Computed values

Calculations on ordered Cd$_{0.8}$Hg$_{0.2}$O(0 0 1) surface in I4/m, No. 87 (film thickness 4.7 Å) with PBEsol yield a DOS within ~0.2 eV of E$_F$ of 0.205 states/eV per atom.
Calculations on a neutral Ba vacancy (next to 1 Ge and 3 Si) in Ba4SiGe in R-3m (24-atom cell) with r2SCAN50 yield a maximum local spin moment of 0.529 μB.
With PBEsol, we obtain for a neutral missing vanadium atom in potassium vanadium bromide K$_2$VBr$_6$ in Fm$\bar{3}$m, No. 225 (36-atom simulation cell, with respect to the elemental phases) (remark: doubtful) an E$_f$ of 6.64 eV.
With HSE06, we obtain for Ti substituting for Pt in CoPt3 in Pm-3m (1 in 24) (remark: doubtful) a total magnetic moment per cell of 23.38 μB.
Calculations on the Mo-Ru-Al compound MoRu$_2$Al in P4/mmm, No. 123 with PBEsol yield a DOS within ~0.2 eV of E$_F$ of 0.572 states/eV per atom, an average band velocity magnitude at E$_F$ of 4.979 10⁵ m/s, a Hill-averaged shear modulus G$_H$ of 130.1 GPa, an E$_{Hill}$ of 335.1 GPa, a C11 of 404.8 GPa and a C12 of 164.9 GPa.
With PBEsol, we obtain for the barium cobalt boride BaCo$_2$B$_2$ in I4/mmm, No. 139 a C33 of 152.8 GPa, a C44 of 35.44 GPa, a polycrystalline Poisson's ratio ν (Hill average) of 0.261, a longitudinal sound speed in the polycrystalline material of 5.436 km/s, a v$_t$ (polycrystal) of 3.092 km/s and a Debye temperature from elastic constants of 419.5 K.
Calculations on Na3As-type sodium phosphide with PBEsol yield a theoretical band gap of 0.44 eV.
Calculations on the (0 1 0) surface plane of niobium vanadium oxide NbVO$_5$ in P2$_1$/m, No. 11 (film thickness 7.4 Å) with r2SCAN yield an E$_{vac}$ − E$_{VBM}$ of 7.15 eV.
Calculations on a neutral missing antimony atom in gold gallium tin antimonide Au$_4$GaSnSb$_2$ in I4/mmm, No. 139 (supercell size: 32 atoms) with HSE06 yield a DOS within ~0.4 eV of E$_F$ of 0.380 states/eV per atom.
Calculations on neutral lithium at an interstitial site in ordered Sn$_{0.5}$Ge$_{0.25}$Si$_{0.25}$ in P$\bar{6}$m2, No. 187 (supercell size: 32 atoms) with LDA yield a DOS within ~0.4 eV of E$_F$ of 0.203 states/eV per atom.
Calculations on the Sr-Zn-Ga compound SrZnGa in Imm2, No. 44 with r2SCAN yield a cell volume per atom of 23.5 Å³ per atom.
Calculations on niobium replacing silicon in Ba$_3$SiO$_5$ (tribarium silicate) in I4/mcm, No. 140 (1 in every 4 substituted) with mBEEF (remark: doubtful: it includes the strain energy of another functional's geometry) yield a substitution energy of 3.29 eV.
With HSE06, we obtain for the (110) surface of NbRu5Si4 in P4/mmm (8.2 Å film) a DOS within ~0.2 eV of E$_F$ of 0.313 states/eV per atom.
With PBEsol, we obtain for the cesium potassium tin fluoride CsKSnF$_6$ in C2, No. 5 a theoretical band gap of 5.49 eV.
With PBEsol, we obtain for a neutral Si vacancy (next to 2 C) in Si4C3Ge in Amm2 (32-atom cell, from the pure elements) an E$_f$ of 0.03 eV.
Calculations on the (100) surface of CaCuPtGe2 in I-4m2 (8.4 Å film) with r2SCAN+SOC (remark: doubtful: it includes the strain energy of another functional's geometry) yield a surface energy of 1.01 J m-2.